AlGa7S3Se5 (space group P3m1), under biaxial strain of +1.5% in the (0001) plane by HSE06+D3 => out-of-plane strain normal to (0001) -1.074 %
Hg3MgS4 (space group R3m), under biaxial strain of +2.4% in the (0001) plane by DFT-HSE06 => out-of-plane strain normal to (0001) -1.912 %
K2NaO9Ta3 (space group P-3m1), under biaxial strain of -0.8% in the (0001) plane by DFT-HSE06 => out-of-plane strain normal to (0001) 0.680 %
As2Sn2Te5 (space group P-3m1), under biaxial strain of -0.5% in the (0001) plane by r2SCAN+rVV10 => out-of-plane strain normal to (0001) 0.642 %
C6CrSi4W (space group P3m1), under biaxial strain of +0.8% in the (0001) plane by DFT-PBEsol => out-of-plane strain normal to (0001) -0.359 %
CdMg7S6Se2 (space group P3m1), under biaxial strain of +2% in the (0001) plane by DFT-HSE06 => out-of-plane strain normal to (0001) -1.542 %
CrP2Se6 (space group R3), under biaxial strain of +1.5% in the (0001) plane by r2SCAN+rVV10 => out-of-plane strain normal to (0001) -0.628 %
AlAsGa3Sb3 (space group P3m1), under biaxial strain of +2% in the (0001) plane by DFT-r2SCAN => out-of-plane strain normal to (0001) -0.715 %
GaMn3Se8V (space group R3m), under biaxial strain of -0.5% in the (0001) plane by DFT-PBEsol (remark: doubtful) => out-of-plane strain normal to (0001) 0.228 %
IrMg3O6 (space group R-3), under biaxial strain of +1% in the (0001) plane by DFT-r2SCAN => out-of-plane strain normal to (0001) -1.028 %
Pb4SnS2Se3 (space group R-3m), -1% biaxial strain in the (0001) plane by DFT-r2SCAN => out-of-plane strain normal to (0001) 1.022 %
Ga2Mo (space group P6222), under biaxial strain of -1.5% in the (0001) plane by DFT-r2SCAN => out-of-plane strain normal to (0001) 0.480 %
Co4Ga2MnV (space group R-3m), under biaxial strain of -1.5% in the (0001) plane by DFT-r2SCAN => out-of-plane strain normal to (0001) 0.902 %
Ga5AlAs4Sb2 (space group P3m1), +1.2% biaxial strain in the (0001) plane by DFT-r2SCAN => out-of-plane strain normal to (0001) -0.425 %
Al5As5B2P2 (space group R3m), under biaxial strain of +2% in the (0001) plane by DFT-r2SCAN => out-of-plane strain normal to (0001) -0.853 %
SnGeSSe3 (space group P3m1), +0.8% biaxial strain in the (0001) plane by HSE06+D3 => out-of-plane strain normal to (0001) -0.359 %